Calculated properties

[DFT (r2SCAN)] SnBaO₃ (No. 221), cubic perovskite, uniaxial tensile stress along [111], all other stress components zero (remark: past the first instability in r2SCAN): E_strain at tensile strain ε = 27.5% = 547.2 meV atom⁻¹, E_strain at tensile strain ε = 30% = 623.8 meV atom⁻¹, E_strain at tensile strain ε = 32.5% = 701.5 meV atom⁻¹, E_strain at tensile strain ε = 35% = 780.0 meV atom⁻¹, E_strain at tensile strain ε = 37.5% = 858.2 meV atom⁻¹, E_strain at tensile strain ε = 40% = 934.7 meV atom⁻¹
[r2SCAN+rVV10] P4mm PbTiO₃(001) ferroelectric capacitor with NbO₂-terminated SrNbO₃(001) top and bottom electrodes in short circuit, 17 cation planes thick, ending in PbO, cubic perovskite SrNbO3 strained to fit the film, started as one domain, polarity named as it started (remark: not checked against measurements; the film split into two opposed domains, so its polarization and field are only means; the relaxation didn't fully converge; sensitive to the k-mesh; sensitive to spin; carriers spilled into the film in r2SCAN+rVV10, so barriers and fields reflect a pinned band edge, not the interface; rough, as the potential in the film isn't linear): electric flux density D at mid-thickness of the film = 23.3 μC cm⁻²
[r2SCAN-D4/SMD//B3LYP-D4] the aqueous oxidation of the Ge-H bond of GeH3-H by H2O2 with F⁻, 3 further explicit waters, etchant at 1 mol/L, its parts already together, one-step oxidation (remark: this method missed its lab check; the change with temperature is unreliable; another saddle is lower in this method; ωB97M-V's barriers for Ge and SiGe are far above those from measured etch rates): common logarithm of the transition-state theory (TST) rate per bond per second with 1 molar pre-associated etchant at 80 °C = -7.3
[optB88-vdW//rev-vdW-DF2] the reaction AlH(CH3)2* → AlH(CH3)* + CH3* on Al/Sc-terminated Al3Sc(111) precovered with 3.0 (Cp) per nm², 2.03 nm² cell (remark: this method puts whole depositions too far uphill; the surface itself rearranges; may include a further rebuilding of the surface): reaction energy E_rxn, non-interacting separate adsorbates = -0.17 eV